Computed values

BLaN (space group Cmcm, No. 63); r²SCAN; mass density: 6.33 g/cm^3; cohesive energy (E_coh): 6.19 eV atom⁻¹; total DOS at the Fermi energy: 0.273 per eV per atom
Dy3Rh2PdBi3 (space group P-62m); r²SCAN; mass density: 11.66 g/cm^3; energy above the lowest-energy combination of other phases: 83 meV per atom; total DOS at the Fermi energy: 0.48 per eV per atom
NaYTe2 (space group R-3m); r2SCAN+rVV10; mass density: 4.89 g/cm^3; energy above the lowest-energy combination of other phases: -110 meV per atom; cohesive energy (E_coh): 4.20 eV atom⁻¹
CaIrN (space group P4_2/mmc, No. 131); r2SCAN+rVV10; mass density: 8.35 g/cm^3; energy above the lowest-energy combination of other phases: -64 meV per atom; cohesive energy (E_coh): 5.63 eV atom⁻¹; total DOS at the Fermi energy: 0.32 per eV per atom
N2Si2Te (space group Cmc2_1, No. 36); r²SCAN; mass density: 4.32 g/cm^3; cohesive energy (E_coh): 4.97 eV atom⁻¹
PtSnSr (space group Pnma, No. 62); r²SCAN; mass density: 9.11 g/cm^3; energy above the lowest-energy combination of other phases: -36 meV per atom; cohesive energy (E_coh): 4.51 eV atom⁻¹; total DOS at the Fermi energy: 0.39 per eV per atom
Li3CaC2 (space group P4/mmm); GGA-PBEsol; mass density: 1.61 g/cm^3; total DOS at the Fermi energy: 0.39 per eV per atom
RbBaScH6 (space group P-6); r2SCAN+rVV10; mass density: 3.66 g/cm^3; energy above the lowest-energy combination of other phases: 49 meV per atom; cohesive energy (E_coh): 2.88 eV atom⁻¹
CuNa5O2S (space group P4/mmm, No. 123); r²SCAN; mass density: 2.43 g/cm^3; energy above the lowest-energy combination of other phases: -14 meV per atom; cohesive energy (E_coh): 3.26 eV atom⁻¹
S2TaTl (space group P6_3/mmc, No. 194); r²SCAN; mass density: 8.37 g/cm^3; energy above the lowest-energy combination of other phases: 23 meV per atom; cohesive energy (E_coh): 4.98 eV atom⁻¹; total DOS at the Fermi energy: 0.43 per eV per atom
yttrium oxyiodide (space group P4/nmm, No. 129); r²SCAN; mass density: 5.20 g/cm^3; energy above the lowest-energy combination of other phases: -107 meV per atom; cohesive energy (E_coh): 5.75 eV atom⁻¹
double perovskite CaO6Sr2Te; r²SCAN; mass density: 5.23 g/cm^3; energy above the lowest-energy combination of other phases: -39 meV per atom; cohesive energy (E_coh): 5.12 eV atom⁻¹
CaPd3H2 (space group P4/mmm); r²SCAN; mass density: 8.22 g/cm^3; energy above the lowest-energy combination of other phases: 40 meV per atom; total DOS at the Fermi energy: 0.14 per eV per atom
BaPb3Sn2 (space group P-3m1); r²SCAN; mass density: 8.49 g/cm^3; energy above the lowest-energy combination of other phases: 38 meV per atom; cohesive energy (E_coh): 3.14 eV atom⁻¹; total DOS at the Fermi energy: 0.49 per eV per atom
Cs2Te (space group Pnma); r2SCAN+rVV10; mass density: 4.48 g/cm^3; energy above the lowest-energy combination of other phases: -163 meV per atom; cohesive energy (E_coh): 2.61 eV atom⁻¹; vs experimental value: density 4.3 g/cm³ (pycnometric)
beta-dimolybdenum nitride; r²SCAN; mass density: 9.54 g/cm^3; energy above the lowest-energy combination of other phases: 44 meV per atom; cohesive energy (E_coh): 5.67 eV atom⁻¹; total DOS at the Fermi energy: 0.67 per eV per atom; vs experimental value: density 9.3 g/cm³ (β, tetragonal)
Ba3O5SSc2 (space group P4/mmm, No. 123); r²SCAN; mass density: 5.19 g/cm^3; energy above the lowest-energy combination of other phases: -3 meV per atom; cohesive energy (E_coh): 6.11 eV atom⁻¹
BTh2 (space group R-3m, No. 166); r²SCAN; mass density: 9.92 g/cm^3; energy above the lowest-energy combination of other phases: 201 meV per atom; cohesive energy (E_coh): 6.10 eV atom⁻¹; total DOS at the Fermi energy: 1.14 per eV per atom
B8Be15Hf6 (space group Fm-3m, No. 225); r²SCAN; mass density: 7.23 g/cm^3; energy above the lowest-energy combination of other phases: 369 meV per atom; cohesive energy (E_coh): 5.21 eV atom⁻¹; total DOS at the Fermi energy: 0.10 per eV per atom
CdNa2S4Sn (space group I-42m, No. 121); r2SCAN+rVV10; mass density: 3.84 g/cm^3; energy above the lowest-energy combination of other phases: 64 meV per atom; cohesive energy (E_coh): 3.34 eV atom⁻¹
CaZr2Se4 (space group P2/m); r²SCAN; mass density: 5.13 g/cm^3; energy above the lowest-energy combination of other phases: 50 meV per atom; cohesive energy (E_coh): 5.12 eV atom⁻¹; total DOS at the Fermi energy: 0.42 per eV per atom
boron phosphate (space group P2_1/c, No. 14); r2SCAN+rVV10; mass density: 2.21 g/cm^3; cohesive energy (E_coh): 6.01 eV atom⁻¹; vs experimental value: BPO4 (high-cristobalite type, I-4): density 2.76 g/cm³ (flotation)
CaK4Te4Zn (space group I222, No. 23); r²SCAN; mass density: 3.29 g/cm^3; energy above the lowest-energy combination of other phases: 49 meV per atom; cohesive energy (E_coh): 2.84 eV atom⁻¹
Pt2Be3 (space group I4/mmm); r2SCAN+rVV10; mass density: 12.96 g/cm^3; energy above the lowest-energy combination of other phases: 36 meV per atom; cohesive energy (E_coh): 5.43 eV atom⁻¹; total DOS at the Fermi energy: 0.37 per eV per atom
Ac2Ba5Nb16O40 (space group P2/m, No. 10); r²SCAN; mass density: 6.27 g/cm^3; energy above the lowest-energy combination of other phases: 41 meV per atom; cohesive energy (E_coh): 6.72 eV atom⁻¹; total DOS at the Fermi energy: 0.19 per eV per atom
Tl2HgGeS4 (space group I-42m); r²SCAN; mass density: 6.62 g/cm^3; cohesive energy (E_coh): 2.96 eV atom⁻¹
Ba3Ge2O4Te3 (space group R3m, No. 160); r²SCAN; mass density: 5.24 g/cm^3; energy above the lowest-energy combination of other phases: -19 meV per atom; cohesive energy (E_coh): 4.69 eV atom⁻¹; vs experimental value: density 5.366 g/cm³ (trigonal, calculated from lattice parameters, X-ray)
ordered BiBr0.5Cl2.5 (space group C2, No. 5); r2SCAN+rVV10; mass density: 4.76 g/cm^3; cohesive energy (E_coh): 2.77 eV atom⁻¹
LiMgBN2 (space group I-4m2); vdW-DF3-opt2; mass density: 1.84 g/cm^3; energy above the lowest-energy combination of other phases: 8 meV per atom; vs experimental value: LiMgBN2 (tetragonal): density 1.81 g/cm³ (X-ray density)
LiLuO2 (space group Pnma, No. 62); r²SCAN; mass density: 7.54 g/cm^3; energy above the lowest-energy combination of other phases: -27 meV per atom; cohesive energy (E_coh): 6.04 eV atom⁻¹
AlCOSc (space group P6_3mc, No. 186); r²SCAN; mass density: 3.58 g/cm^3; energy above the lowest-energy combination of other phases: -36 meV per atom; cohesive energy (E_coh): 6.45 eV atom⁻¹
BaGe2K2O12Te2 (space group P-3, No. 147); vdW-DF-cx; mass density: 4.75 g/cm^3